r2SCAN on r2SCAN+rVV10 geometries predicts that the adsorbed product of the step O-H* + (O)2AlCl* → (O)3Al* + HCl (earlier: AlCl3 monomer binds at O-H and loses Cl as HCl, then the grafted group loses Cl as HCl to another O-H) on a-SiO2 functionalized with OH at 4.1 groups/nm² (areal coverage of 0.69 per square nanometer) (remark: one small patch, and a learned potential made the glass; the surface is metastable, as it has a lower form; the product may have lower forms) has a vacuum level (VL) shift due to the adsorbate, referenced to the adsorbate-free surface of 0.38 eV.

r2SCAN on r2SCAN+rVV10 geometries predicts that reacted EtSH (split into C2H5S (on La) and H (on O)) on hydroxylated hexagonal La2O3(0001), with 10.0 OH per nm² (coverage 0.83 per nm²) (remark: one of several forms of this termination; the surface is metastable, as it has a lower form; other products may be lower) has a vacuum level (VL) shift due to the adsorbate, referenced to the adsorbate-free surface of 0.59 eV.

r2SCAN on r2SCAN+rVV10 geometries gives the adsorbed product of the step O-H* + ZrCp(NMe2)3 → O-Zr(C5H5)(NMe2)2* + HNMe2 on hydroxylated (-111) surface of monoclinic ZrO2 with 4.5 bridging OH groups per nm² (areal coverage of 0.75 per square nanometer) (remark: the product may have lower forms) a vacuum level (VL) shift due to the adsorbate, referenced to the adsorbate-free surface of -0.19 eV.

r2SCAN on r2SCAN+rVV10 geometries predicts that intact adsorbed InCl3 on bare a-InGaZnO4 (areal coverage of 0.86 per square nanometer) (remark: one small patch, and a learned potential made the glass) has a vacuum level (VL) shift due to the adsorbate, referenced to the adsorbate-free surface of 0.33 eV.

r2SCAN on r2SCAN+rVV10 geometries predicts that reacted H2Se (split into HSe (on Al) and H (on O)) on bare α-Al2O3(0001) (coverage 0.73 per nm²) (remark: other products may be lower) has a vacuum level (VL) shift due to the adsorbate, referenced to the adsorbate-free surface of 0.58 eV.

r2SCAN on r2SCAN+rVV10 geometries predicts that reacted acetic acid (turned into C2H5O2 (with H from the slab, on Si)) on Si0.5Ge0.5(100)(2×1) surface with one hydrogen atom bonded to each end of every dimer (areal coverage of 0.82 per square nanometer) (remark: one random arrangement of the alloy; other products may be lower) has a vacuum level (VL) shift due to the adsorbate, referenced to the adsorbate-free surface of -0.34 eV.

r2SCAN on r2SCAN+rVV10 geometries gives reacted SiCl4 (split into Cl3Si (on O) and Cl (with no bond to the surface)) on AlN(10-10) with one OH adsorbed at each top-layer Al site and one H at each top-layer N site (areal coverage of 1.08 per square nanometer) (remark: the surface is metastable, as it has a lower form; other products may be lower) a vacuum level (VL) shift due to the adsorbate, referenced to the adsorbate-free surface of 1.09 eV.

r2SCAN on r2SCAN+rVV10 geometries predicts that reacted InMe3 (split into CH3In (on Si) and 2 × CH3 (on Si)) on H-terminated Si(100)-(2×1) (one H per dimer atom) (areal coverage of 0.85 per square nanometer) (remark: other products may be lower) has a vacuum level (VL) shift due to the adsorbate, referenced to the adsorbate-free surface of -0.36 eV.

r2SCAN on r2SCAN+rVV10 geometries predicts that the adsorbed product of the step N-ZrCl3* + NH3 → N-ZrCl2(NH2)* + HCl (earlier: ZrCl4 binds at N-H and loses Cl as HCl) on β-Si3N4(0001) with 6.0 NH2 and 6.0 NH per nm² (coverage 0.67 per nm²) (remark: the product may have lower forms) has a vacuum level (VL) shift due to the adsorbate, referenced to the adsorbate-free surface of 1.32 eV.

r2SCAN on r2SCAN+rVV10 geometries predicts that the adsorbed product of the step OH* + EtSH → SEt* + H2O on anatase TiO2(001) hydroxylated to 4.7 terminal OH groups/nm² (areal coverage of 0.78 per square nanometer) (remark: the real surface's full reconstruction is left out; the product may have lower forms) has a vacuum level (VL) shift due to the adsorbate, referenced to the adsorbate-free surface of -0.10 eV.

r2SCAN on r2SCAN+rVV10 geometries predicts that intact adsorbed EtI on surface-hydroxylated m-HfO2(-111) (2.3 OH_t and 2.3 OH_br per nm²) (areal coverage of 0.76 per square nanometer) has a vacuum level (VL) shift due to the adsorbate, referenced to the adsorbate-free surface of -0.39 eV.

r2SCAN on r2SCAN+rVV10 geometries gives reacted GaMe3 (split into C2H6Ga (on Ge) and CH3 (on Ge)) on bare (100)-oriented germanium surface with asymmetric dimers in a primitive (2×2) pattern (areal coverage of 0.78 per square nanometer) (remark: other products may be lower) a vacuum level (VL) shift due to the adsorbate, referenced to the adsorbate-free surface of -0.43 eV.

r2SCAN on r2SCAN+rVV10 geometries predicts that reacted CF2 (split into CO (with O from the slab, on Mg) and 2 × F (on Mg)) on bare MgO(100) (coverage 0.71 per nm²) (remark: other products may be lower) has a vacuum level (VL) shift due to the adsorbate, referenced to the adsorbate-free surface of 0.68 eV.